DFT results

Calculations on a surface Co atom (bonded to 9 Co, and to Mo of the adsorbate; 0.1 Å below the adsorbate-free surface's top heavy atom) beside the adsorbed product of the step MoO2Cl2 → MoO2Cl* + Cl* on clean Co(0001) surface (adsorption density 1.19 nm⁻²) with r²SCAN+rVV10 (remark: the product may have lower forms) yield a shortest bond length Co-Co of 2.35 Å, a longest bond length Co-Co of 2.61 Å and a bond length Co-Mo (to the adsorbate) of 2.27 Å.